Simulation summary

Compound, Symmetry, System, Functional, Ionization potential (IP) [eV]
UC₅O₆N₂H₂, C2/c, (1 0 0) surface, r²SCAN+rVV10, 7.71